{"formula": "amorphous multicomponent oxide with In, Ga and Zn cations in a mole ratio of 3:2:1", "case": "Zn atom (bonded to 3 O and 1 H; to 4 O without the defect; 1.66 Å from the defect) at an O vacancy holding one H (charge -1; as H on metal; the missing O was bonded to 1 In, 1 Ga and 2 Zn; nearest metals Ga at 1.8 Å, Zn at 1.8 Å, In at 2.4 Å, Zn at 2.4 Å and Ga at 2.6 Å)", "xc": "LAK on r²SCAN geometries", "remark": "such values missed their lab check; a learned potential made the glass; it may ionize in a larger cell; metals trap two of the electrons, and in HSE06 such forms are almost never as stable as charge +1; the sign means little, as η is near 1", "zinc-67 quadrupolar coupling C_Q [MHz]": 16.7}
{"formula": "amorphous multicomponent oxide with In, Ga and Zn cations in a mole ratio of 2:1:3", "case": "Zn atom (bonded to 5 O; 3.52 Å from the defect) at interstitial H (charge +1; as a hydroxyl; nearest metals In at 2.4 Å, Zn at 2.4 Å, Zn at 2.5 Å, Zn at 2.6 Å and Zn at 2.7 Å)", "xc": "HSE06 on r²SCAN geometries", "remark": "such values missed their lab check; a learned potential made the glass", "zinc-67 quadrupolar coupling C_Q [MHz]": 15.4}
{"formula": "amorphous indium zinc oxide with an atomic In:Zn ratio of 1:5", "case": "Zn atom (bonded to 5 O; 2.72 Å from the defect) at interstitial H (charge -1; as H on metal; nearest metals Zn at 1.7 Å, In at 1.9 Å, Zn at 2.7 Å, Zn at 2.8 Å and Zn at 3.0 Å)", "xc": "HSE06 on r²SCAN geometries", "remark": "such values missed their lab check; a learned potential made the glass; usually not the lowest form at this charge; includes a lasting rearrangement of the glass", "zinc-67 quadrupolar coupling C_Q [MHz]": 16.0}
{"formula": "amorphous multicomponent oxide with In, Ga and Zn cations in a mole ratio of 1:3:6", "case": "Zn atom (bonded to 4 O; 3.73 Å from the defect) at an O vacancy holding one H (charge -1; as H on metal; the missing O was bonded to 1 Ga and 3 Zn; nearest metals Zn at 1.5 Å, Ga at 1.7 Å, Zn at 2.0 Å, Zn at 2.3 Å and Ga at 3.4 Å)", "xc": "DFT (r2SCAN)", "remark": "such values missed their lab check; a learned potential made the glass; metals trap two of the electrons, and in HSE06 such forms are almost never as stable as charge +1", "zinc-67 quadrupolar coupling C_Q [MHz]": 25.7, "electric field gradient asymmetry parameter": 0.25}
{"formula": "amorphous gallium zinc oxide with an atomic Ga:Zn ratio of 1:1", "case": "Zn atom (bonded to 4 O; 3.71 Å from the defect) at an O vacancy (charge 0; the missing O was bonded to 2 Ga and 1 Zn; nearest metals Ga at 1.7 Å, Zn at 1.9 Å, Ga at 2.9 Å, Ga at 3.0 Å and Ga at 3.6 Å)", "xc": "LAK on r²SCAN geometries", "remark": "such values missed their lab check; a learned potential made the glass; includes a lasting rearrangement of the glass", "zinc-67 quadrupolar coupling C_Q [MHz]": 21.2}
{"formula": "amorphous indium zinc oxide with an atomic In:Zn ratio of 1:2", "case": "Zn atom (bonded to 4 O; 2.83 Å from the defect) at an O vacancy (charge 0; the missing O was bonded to 1 In and 3 Zn; nearest metals Zn at 1.6 Å, In at 1.6 Å, Zn at 2.2 Å, Zn at 2.8 Å and In at 3.3 Å)", "xc": "LAK on r²SCAN geometries", "remark": "such values missed their lab check; a learned potential made the glass; it may ionize in a larger cell", "zinc-67 quadrupolar coupling C_Q [MHz]": 26.3}
{"formula": "amorphous Ga-Zn oxide (Ga:Zn = 1:2)", "case": "Zn atom (bonded to 5 O at 1.96 to 2.30 Å), defect-free, quenched sample 3", "xc": "LAK on r²SCAN geometries", "remark": "such values missed their lab check; a learned potential made the glass", "zinc-67 quadrupolar coupling C_Q [MHz]": 20.4}
{"formula": "amorphous indium zinc oxide with an atomic In:Zn ratio of 1:3", "case": "Zn atom (bonded to 4 O at 1.96 to 2.15 Å), quenched sample no. 6, free of defects", "xc": "LAK on r²SCAN geometries", "remark": "such values missed their lab check; a learned potential made the glass", "zinc-67 quadrupolar coupling C_Q [MHz]": 38.8}
{"formula": "amorphous multicomponent oxide with In, Ga and Zn cations in a mole ratio of 4:2:3", "case": "Zn atom (bonded to 4 O; 3.40 Å from the defect) at an O vacancy holding two H (charge 0; as two H on metals; the missing O was bonded to 1 In, 1 Ga and 2 Zn; nearest metals Ga at 1.6 Å, Zn at 1.9 Å, In at 2.5 Å, Zn at 2.7 Å and Zn at 3.4 Å)", "xc": "LAK on r²SCAN geometries", "remark": "such values missed their lab check; a learned potential made the glass", "zinc-67 quadrupolar coupling C_Q [MHz]": 8.4}
{"formula": "amorphous gallium zinc oxide with an atomic Ga:Zn ratio of 2:1", "case": "Zn atom (bonded to 5 O; to 6 O without the defect; 3.83 Å from the defect) at an O vacancy (charge 0; the missing O was bonded to 2 Ga and 2 Zn; nearest metals Zn at 2.1 Å, Ga at 2.2 Å, Ga at 2.2 Å, Zn at 2.3 Å and Ga at 3.5 Å)", "xc": "HSE06 on r²SCAN geometries", "remark": "such values missed their lab check; a learned potential made the glass", "zinc-67 quadrupolar coupling C_Q [MHz]": 19.8}
{"formula": "amorphous In-Ga-Zn oxide (In:Ga:Zn = 3:1:1)", "case": "Zn atom (bonded to 5 O; to 4 O without the defect; 3.52 Å from the defect) at an O vacancy (charge +2; the missing O was bonded to 3 In; nearest metals In at 2.4 Å, In at 2.5 Å, In at 3.0 Å, Zn at 3.1 Å and In at 3.2 Å)", "xc": "DFT (r2SCAN)", "remark": "such values missed their lab check; a learned potential made the glass", "zinc-67 quadrupolar coupling C_Q [MHz]": 15.7, "electric field gradient asymmetry parameter": 0.60}
{"formula": "amorphous multicomponent oxide with In, Ga and Zn cations in a mole ratio of 1:2:1", "case": "Zn atom (bonded to 5 O; to 4 O without the defect; 2.57 Å from the defect) at interstitial H (charge -1; as a hydroxyl; nearest metals Zn at 2.3 Å, Zn at 2.4 Å, Zn at 2.6 Å, Ga at 2.8 Å and Ga at 3.5 Å)", "xc": "HSE06 on r²SCAN geometries", "remark": "such values missed their lab check; a learned potential made the glass; metals trap two of the electrons, and in HSE06 such forms are almost never as stable as charge +1; includes a lasting rearrangement of the glass", "zinc-67 quadrupolar coupling C_Q [MHz]": -20.9}
{"formula": "amorphous gallium zinc oxide with an atomic Ga:Zn ratio of 1:5", "case": "Zn atom (bonded to 5 O; 3.85 Å from the defect) at an O vacancy with one H 2.6 Å away (charge -1; as H on metal; the missing O was bonded to 1 Ga and 2 Zn; the metals nearest to the vacant site are Zn at 1.4 Å, Zn at 1.5 Å, Zn at 1.8 Å, Ga at 2.5 Å and Zn at 2.9 Å)", "xc": "DFT (r2SCAN)", "remark": "such values missed their lab check; a learned potential made the glass; it may ionize in a larger cell; metals trap two of the electrons, and in HSE06 such forms are almost never as stable as charge +1; the sign means little, as η is near 1", "zinc-67 quadrupolar coupling C_Q [MHz]": 12.3, "electric field gradient asymmetry parameter": 0.94}
{"formula": "amorphous In-Ga-Zn oxide (In:Ga:Zn = 1:4:1)", "case": "Zn atom (bonded to 5 O; 3.70 Å from the defect) at interstitial H (charge -1; as a hydroxyl; nearest metals Ga at 2.5 Å, Ga at 2.6 Å, In at 2.8 Å, Ga at 2.8 Å and Ga at 3.6 Å)", "xc": "DFT (r2SCAN)", "remark": "such values missed their lab check; a learned potential made the glass; metals trap two of the electrons, and in HSE06 such forms are almost never as stable as charge +1", "zinc-67 quadrupolar coupling C_Q [MHz]": -17.1, "electric field gradient asymmetry parameter": 0.50}
{"formula": "amorphous multicomponent oxide with In, Ga and Zn cations in a mole ratio of 2:1:1", "case": "Zn atom (bonded to 5 O at 1.93 to 2.26 Å), quenched sample no. 8, free of defects", "xc": "LAK on r²SCAN geometries", "remark": "such values missed their lab check; a learned potential made the glass", "zinc-67 quadrupolar coupling C_Q [MHz]": 30.3}
{"formula": "amorphous indium zinc oxide with an atomic In:Zn ratio of 2:1", "case": "Zn atom (bonded to 5 O; 3.31 Å from the defect) at an O vacancy holding one H (charge -1; as H on metal; the missing O was bonded to 3 In; nearest metals In at 1.7 Å, In at 2.3 Å, In at 2.5 Å, In at 3.0 Å and In at 3.0 Å)", "xc": "DFT (r2SCAN)", "remark": "such values missed their lab check; a learned potential made the glass; the structure isn't a minimum in HSE06; it may ionize in a larger cell; metals trap two of the electrons, and in HSE06 such forms are almost never as stable as charge +1", "zinc-67 quadrupolar coupling C_Q [MHz]": -19.1, "electric field gradient asymmetry parameter": 0.64}